Ca3AsN (Pnma) by r²SCAN => formation energy -1.3 eV/atom
C3 Mn5 V1 (P2/m) by r²SCAN (remark: the magnetic order is undecided) => magnetization M 1.5 Bohr magnetons per atom
1T-HfTe2 (P-3m1) by r2SCAN+D4 => K_0 24 GPa
Ac2 Mo1 O5 (Pnma) by r²SCAN => shear modulus 38 GPa, elastic modulus (E) 100 GPa
Au3 Pd4 V2 (Immm) by r²SCAN => ρ 13.26 g cm⁻³, energy relative to the most stable decomposition products 20 meV atom⁻¹, energy of cohesion 4.21 eV/atom, density of states at the Fermi level 0.61 per eV per atom
Na1 O1 Rb1 (P4/nmm) by HSE => calculated smallest valence-to-conduction band separation at the same k-point 3.80 eV
F2 Nb1 O4 V1 (P2_1) by r2SCAN+rVV10 => formation energy -2.8 eV/atom
Cu1 Mn1 Nd1 Te3 (Cmcm) by a study of an altermagnet's splitting in HSE06 (with r2SCAN's k-mesh correction) (remark: from a coarse k-mesh) => mean AM spin splitting at the HSE06 level 0.049 eV
Mo6 Ni1 S8 (P-1) by r²SCAN => largest atomic magnetic moment 1.09 μB, μ_0M 0.00 T, absolute spin polarisation at the Fermi level 0.00 %, ferromagnetic stabilization energy relative to the lowest competing magnetic order -6 meV per magnetic atom
Cu2 Hf17 Pd6 (I4/mmm) by GGA-PBEsol => ρ 13.46 g cm⁻³, energy relative to the most stable decomposition products 7 meV atom⁻¹, density of states at the Fermi level 0.63 per eV per atom
Ni1 Te2 V1 (Pmna) by r2SCAN+rVV10 => V/N 22 Å^3/atom
BaCr4O6 (P4/mmm) by r²SCAN => largest atomic magnetic moment 2.25 μB, μ_0M 0.00 T, absolute spin polarisation at the Fermi level 0.00 %, ferromagnetic stabilization energy relative to the lowest competing magnetic order -209 meV per magnetic atom